Compound & Functional & Nearest-neighbor Co distance at the lowest-energy site [angstrom] & Height above the topmost atom of the clean surface at the most stable adsorption site [angstrom] & net Bader charge at the lowest-energy adsorption site [e] & Size of the adatom's Hirshfeld spin moment at its lowest-energy binding site [μ_B] \\
\hline
single S adatom on bare CoSi2(111), ending in a Si-Co-Si trilayer & r2SCAN+rVV10 & 2.25 & 1.44 & -1.00 & 0.00 \\